Computed values

Ba-site Cs (CsBa) in BaMgLa<sub>2</sub>O<sub>5</sub> in Immm, orthorhombic (substituted fraction x = 1/5) was studied in HSE06, where its calculated largest energy gap near the Fermi level equals 4.261 eV.
the (110) Ga surface in Cmcm, orthorhombic (film 7.9 angstroms in thickness) was studied in PBEsol, where its mean NN distance equals 2.698 Å, its distance between the top and bottom atomic planes of the slab equals 4.841 Å and its minimum atomic pair distance r<sub>min</sub> equals 2.698 Å.
Mn-site Al (AlMn) in Cu3Au-type MnPt<sub>3</sub> (substituted fraction x = 1/8) was studied in r2SCAN, where its density of states within about 0.4 eV of the Fermi energy equals 0.673 states/eV per atom, its spin polarization near the Fermi level equals 12.01 %, its total magnetization of the cell equals 31.09 Bohr magnetons and its maximum atom-resolved spin moment equals 4.128 Bohr magnetons.
Within vdW-DF-cx, the (110) surface of CaSbO4 in P-1 (11.4 Å film) is found to have an E<sub>vac</sub> − E<sub>CBM</sub> of 3.7 eV.
A V(Ni)[0] center in tetragonal iridium palladium nickel silicide (IrPdNi2Si2) in #99 (24 atoms/cell) was studied in r2SCAN, where its density of states within about 0.4 eV of the Fermi energy equals 0.395 states/eV per atom.
Sr<sub>3</sub>Ag<sub>3</sub>Zn<sub>7</sub>Ga in P1, triclinic (dopants on mutually distant sites) was studied in PBEsol (remark: doubtful: the reference from which the result counts may be unsound), where its defect–defect interaction energy (negative if attractive) equals 0.036 eV.
Within r²SCAN+SOC, Zr6InC in R-3 is found to have a density of states within about 0.4 eV of the Fermi energy of 0.881 states/eV per atom.
Within HSE12s, the (110) Ti<sub>3</sub>V<sub>2</sub>N<sub>4</sub> surface in C2/m, monoclinic (film 11.1 angstroms in thickness) is found to have a workfunction of 3.9 eV.
MgZr<sub>3</sub>N in Pmmm, orthorhombic was studied in rev-vdW-DF2, where its density of states within about 0.4 eV of the Fermi energy equals 0.638 states/eV per atom.
La<sub>2</sub>PtPd in R-3m, rhombohedral was studied in PBEsol, where its lowest optical phonon frequency at Γ (imaginary shown as negative) equals 79.59 cm^-1.
Within vdW-DF-cx, TiN is found to have a Poisson's ratio (Voigt–Reuss–Hill average) of 0.224, a longitudinal wave velocity of the polycrystalline aggregate of 10.17 km s⁻¹, an isotropic aggregate V<sub>S</sub> of 6.064 km s⁻¹ and a Debye temperature derived from elastic moduli of 945.5 K. Measurements on it find a Poisson's ratio of 0.19 (cubic), a longitudinal speed of sound of 9.4 km/s (Brillouin scattering), a transverse speed of sound of 5.72 km/s (Brillouin scattering) and a Debye temperature of 636 K (rock-salt (B1)).
Within mTASK, TiV<sub>2</sub>Ru in F-43m, cubic is found to have a density of states within about 0.2 eV of the Fermi energy of 1.066 states/eV per atom and a mean Fermi velocity ⟨v<sub>F</sub>⟩ of 4.075 10⁵ m/s.
Within TASK, a neutral F interstitial defect (F<sub>i</sub>) in scheelite-type BaWO<sub>4</sub> (calculated in a cell of 24 atoms) is found to have a total magnetization of the cell of 1 Bohr magnetons and a maximum atom-resolved spin moment of 0.587 Bohr magnetons.
Within r²SCAN+D3(BJ), a sheet of InSbS in Cm (1 layer) is found to have an energy of cleavage of 0.6 J/m2.
Within HSE06, zinc-blende MgS is found to have a calculated largest energy gap near the Fermi level of 4.564 eV and a calculated E<sub>LUMO</sub> − E<sub>HOMO</sub> of 4.564 eV.
Ba-site Rb (RbBa) in Ba<sub>2</sub>LaTaO<sub>6</sub> in C2/m, monoclinic (x_Rb = 25%) was studied in optB88-vdW, where its total magnetization of the cell equals 0.995 Bohr magnetons and its maximum atom-resolved spin moment equals 0.366 Bohr magnetons.
Within HSE06, AcZnAsO in P4/nmm, tetragonal is found to have a calculated band gap E<sub>g</sub> of 1.2 eV.
Within r²SCAN+rVV10, the (001) Y<sub>3</sub>Co surface in Pnma, orthorhombic (film 6.2 angstroms in thickness) is found to have a workfunction of 3.3 eV.
Within HISS, ZnCrAlS<sub>4</sub> in Imma, orthorhombic is found to have a calculated largest energy gap near the Fermi level of 2.705 eV, a calculated E<sub>LUMO</sub> − E<sub>HOMO</sub> of 2.705 eV and a maximum atom-resolved spin moment of 2.973 Bohr magnetons.
Within r2SCAN, PtPdNi<sub>2</sub>Si<sub>3</sub>Ge in Pm, monoclinic is found to have a density ρ of 8.662 g cm⁻³, a mean NN distance of 2.336 Å, a unit-cell parameter a of 5.420 Å, a unit cell dimension b of 3.449 Å, a lattice constant c of 5.905 Å and a conventional unit-cell parameter β of 90.23 °.
A neutral Zn vacancy (VZn) in ordered Hf<sub>0.5</sub>Ti<sub>0.5</sub>Zn in Fm-3m, cubic (calculated in a cell of 32 atoms) was studied in PBEsol, where its density of states within about 0.4 eV of the Fermi energy equals 0.754 states/eV per atom.
Within TM, a (100) film of MoCo2Pt (about 7 Å thick, with Ir for the outermost Co) is found to have a density of states within about 0.2 eV of the Fermi energy of 0.932 states/eV per atom, a spin polarization near the Fermi level of -16.43 % and a maximum atom-resolved spin moment of 1.413 Bohr magnetons.
Within BEEF-vdW, Sc substituting for Ta (site 1 of 2) in 4Hb-TaSe2 in P63/mmc (1 in 16) (remark: doubtful: the cells may differ in a second way, such as a distortion that only some of them made, so their differences needn't come from the stated change) is found to have a substitution energy E<sub>sub</sub> of -1.9 eV.
Within GAM, Sn-site Bi (BiSn) (site 2 of 2) in MgSn<sub>4</sub>Se<sub>5</sub> in C2/m, monoclinic (substituted fraction x = 1/12) is found to have a density of states within about 0.4 eV of the Fermi energy of 0.194 states/eV per atom.
Within EAM (force field), the (110) Fe<sub>5</sub>Co<sub>4</sub>Pd surface in P4/m, tetragonal (film 9.0 angstroms in thickness) is found to have a surface formation energy of 2.0 J/m2.
Ba-site Ce (CeBa) in tetragonal BaMoO<sub>4</sub> (substituted fraction x = 1/4) was studied in PBEsol, where its calculated largest energy gap near the Fermi level equals 3.498 eV and its calculated E<sub>LUMO</sub> − E<sub>HOMO</sub> equals 0.000 eV. In the lab, undoped BaMoO4 (scheelite, I41/a) shows an optical gap of 4.47 eV (powder, ball-milled 30 min at 850 rpm, crystallite size 27 nm, UV-Vis absorption).
Ga-site Al (AlGa) in rock-salt GaTe in Fm-3m, cubic (substituted fraction x = 1/27) was studied in PBEsol (remark: doubtful), where its substitution energy E<sub>sub</sub> equals -0.3 eV.
Within HSE06, magnetite (Fe<sub>3</sub>O<sub>4</sub>) in Fd-3m, cubic is found to have a maximum atom-resolved spin moment of 4.148 Bohr magnetons. Experiment gives it an ordered moment of 4 μB (powder, for Fe, 298 K, A (tetrahedral) site, room temperature uncertain).
Within MVS, a neutral Sb vacancy (VSb) in La<sub>4</sub>SbAs<sub>2</sub>Te in P2/m, monoclinic (calculated in a cell of 32 atoms) is found to have a density of states within about 0.4 eV of the Fermi energy of 0.412 states/eV per atom.
SrCaScCuO<sub>6</sub> in F-43m, cubic was studied in PBEsol, where its density of states within about 0.4 eV of the Fermi energy equals 0.499 states/eV per atom and its highest zone-center phonon frequency of the computed cell equals 729.8 cm^-1.
Within r2SCAN, the (001) Nb<sub>2</sub>Mo surface in I4/mmm, tetragonal (film 9.7 angstroms in thickness) is found to have a surface formation energy of 2.7 J/m2.
Within DD-PBE0, Br-site Te (TeBr) in Li<sub>2</sub>TlSbBr<sub>6</sub> in R-3, rhombohedral (substituted fraction x = 1/18) is found to have a calculated largest energy gap near the Fermi level of 1.893 eV, a calculated E<sub>LUMO</sub> − E<sub>HOMO</sub> of 1.623 eV, a total magnetization of the cell of 1 Bohr magnetons and a maximum atom-resolved spin moment of 0.541 Bohr magnetons.